Calculated properties

DD-PBE0 on HSE06 geometries run on α-alumina (space group R-3c), Ge dopant on an Al site complexed with a Cl dopant on an O site, charge +1, spin 1/2, about C1 symmetry, nucleus: Cl with 3 Al at 2.12 to 2.25 Å and 1 Ge at 2.38 Å, part of the defect, 2.38 Å from the atom with the most spin (remark: this charge is never the stable one) finished: ³⁵Cl quadrupole coupling constant = 13.6 MHz, spin-up minus spin-down electron count in the atom's Voronoi cell = 0.067 electrons
DD-PBE0 on HSE06 geometries run on 4H-silicon carbide, vanadium dopant on a Si site complexed with a Cl dopant on a C site, 4H polytype, charge -1, spin 3/2, on the hexagonal site of C and the hexagonal site of Si, about Cs symmetry, nucleus: Cl with 2 Si at 2.19 to 2.20 Å and 1 V at 2.34 Å, part of the defect, 2.34 Å from the atom with the most spin (remark: the sign means little, as η is near 1) finished: ³⁵Cl quadrupole coupling constant = 20.1 MHz
DD-PBE0 on HSE06 geometries run on beta-gallium oxide, Zn dopant on a Ga site complexed with a Cl dopant on an O site, charge +1, spin 1/2, on the Ga site with 4 O at a mean 1.84 Å and the O site with 3 Ga at a mean 1.91 Å, about C1 symmetry, nucleus: Cl with 1 Zn at 2.31 Å and 2 Ga at 2.35 to 2.37 Å, part of the defect, 3.18 Å from the atom with the most spin finished: ³⁵Cl quadrupole coupling constant = 13.4 MHz, spin-up minus spin-down electron count in the atom's Voronoi cell = 0.004 electrons